Simulation summary

Task: estimate the r²SCAN + Boltzmann transport with a constant mean free path result for L21 AgAuZn2 (r2SCAN structure) (remark: not checked against measurements).
Answer: relative resistivity change in a transverse magnetic field (orbital effect, averaged over three axes, B times mean free path of 100 T nm) 0.54 %, relative resistivity change in a transverse magnetic field (orbital effect, averaged over three axes, B times mean free path of 1000 T nm) 19 %, longitudinal orbital magnetoresistance Δρ/ρ at Bℓ = 100 T nm, averaged over three axes 0.24 % and longitudinal orbital magnetoresistance Δρ/ρ at Bℓ = 1000 T nm, averaged over three axes 9.5 %

Q: What does r²SCAN + Boltzmann transport with a constant mean free path give for B2 AuSc (r2SCAN structure) (remark: not checked against measurements; the lattice has imaginary phonons at 295 K in one or more functionals)?
A: The relative resistivity change in a transverse magnetic field (orbital effect, averaged over three axes, B times mean free path of 100 T nm) is 0.74 %, the relative resistivity change in a transverse magnetic field (orbital effect, averaged over three axes, B times mean free path of 1000 T nm) is 18 %, the longitudinal orbital magnetoresistance Δρ/ρ at Bℓ = 100 T nm, averaged over three axes is 0.18 % and the longitudinal orbital magnetoresistance Δρ/ρ at Bℓ = 1000 T nm, averaged over three axes is 4.2 %.

Task: estimate the r²SCAN with spin–orbit coupling + Boltzmann transport with a constant mean free path result for ordered Mg0.625Hg0.375 (P6_3/mcm) (r2SCAN structure) (remark: not checked against measurements).
Answer: relative resistivity change in a transverse magnetic field (orbital effect, averaged over three axes, B times mean free path of 100 T nm) 5.2 %, relative resistivity change in a transverse magnetic field (orbital effect, averaged over three axes, B times mean free path of 1000 T nm) 95 %, longitudinal orbital magnetoresistance Δρ/ρ at Bℓ = 100 T nm, averaged over three axes 2.4 % and longitudinal orbital magnetoresistance Δρ/ρ at Bℓ = 1000 T nm, averaged over three axes 27 %

Q: What does HSE06 + Boltzmann transport with a constant mean free path give for Ba (Cmcm) (r2SCAN structure, axes a < c < b) (remark: not checked against measurements; the structure isn't fully relaxed; the lattice has imaginary phonons at 295 K in one or more functionals)?
A: The relative resistivity change in a transverse magnetic field (orbital effect, averaged over three axes, B times mean free path of 100 T nm) is 2.7 %, the relative resistivity change in a transverse magnetic field (orbital effect, averaged over three axes, B times mean free path of 1000 T nm) is 78 %, the longitudinal orbital magnetoresistance Δρ/ρ at Bℓ = 100 T nm, averaged over three axes is 0.73 % and the longitudinal orbital magnetoresistance Δρ/ρ at Bℓ = 1000 T nm, averaged over three axes is 16 %.